We ran DFT-r2SCAN on Mn₃Ni₉Ga₃Al (Pm3̄m) and found that its Im ε_inter at ħω = 3 eV is 10 and its Im ε_inter at ħω = 5 eV is 7.3.

We ran r²SCAN+rVV10 on Na₂TlPbCl₆ (R3) and found that its electron effective mass is 9.80 m0.

When Mg₂MnRh₅B₂ (P4/mbm) is calculated with DFT-r2SCAN, the nearest-neighbour bond length d(Rh–B) is 2.13 Å, the nearest-neighbour bond length d(Mn–Rh) is 2.60 Å and the nearest-neighbour bond length d(Mg–B) is 2.62 Å.

When Hf₅Zr₅Ga₆ (Amm2) is calculated with DFT-r2SCAN, the total spin magnetization with SOC is 1.72 μB per formula unit.

We ran DFT-r2SCAN on CaMg₁₀Ag₂ (Fmmm) and found that its spectral extent of optical hyperbolicity is 0.00 eV and its average interband contribution to Im(ε) in the 800–2500 nm range is 49.

When Y6Si5 (Ibam) is calculated with DFT-r2SCAN, the average QTAIM charge of Y is 1.59 e and the average QTAIM charge of Si is -1.91 e.

We ran DFT-r2SCAN on NiRhZn (P-3m1) and found that its formation enthalpy is -0.22 eV/atom.

We ran DFT-r2SCAN on Sr₃ZnGe₂O₈ (P3̄m1) and found that its Zn 3d electron count per atom (filled states) is 9.9, its centre of gravity of the occupied Zn 3d states with respect to the top of the valence band is -3.88 eV, its Ge 4s electron count per atom (filled states) is 0.5, its centre of gravity of the occupied Ge 4s states with respect to the top of the valence band is -6.51 eV, its Ge 4p electron count per atom (filled states) is 1.0 and its centre of gravity of the occupied Ge 4p states with respect to the top of the valence band is -3.36 eV.

When CaTiTa(PO₄)₃ (R3c) is calculated with r²SCAN+U, the nearest-neighbour bond length d(P–O) is 1.51 Å, the nearest-neighbour bond length d(Ti–O) is 1.98 Å, the nearest-neighbour bond length d(Ta–O) is 2.00 Å and the nearest-neighbour bond length d(Ca–O) is 2.36 Å.

We ran r²SCAN+rVV10 on TbHI₂ (R3m) and found that its electron effective mass is 0.79 m0.

When Cs₂PtCl₄F₂ (I4/mmm) is calculated with DFT-HSE06, the calculated band gap is 3.20 eV.

We ran r²SCAN+U on Ac₃Ni₂ScO₉ (P3̄m1) and found that its density of states at the Fermi energy is 0.052 per eV per atom.

When Y₄SnGe₂ (I4̄2d) is calculated with DFT-r2SCAN, the formation enthalpy is -0.95 eV/atom.

We ran DFT-r2SCAN on Bi₂MnRhO₈ (Cmmm) and found that its net magnetic moment μ is 0.00 μ_B/atom.

We ran r²SCAN+rVV10 shifted to the HSE06 gap on Pb₃GeBr₆Cl₂ (C2/m) and found that its refractive index at 589 nm in a direction 43° from the a axis is 2.30, its n at 589 nm along the indicatrix axis 41° from the crystallographic c axis is 2.38 and its refractive index for 589 nm light polarised parallel to the b-axis is 2.41.

We ran DFT-r2SCAN on LiSmGe₂ (Pnma) and found that its Im ε_inter at ħω = 3 eV is 17 and its Im ε_inter at ħω = 5 eV is 9.8.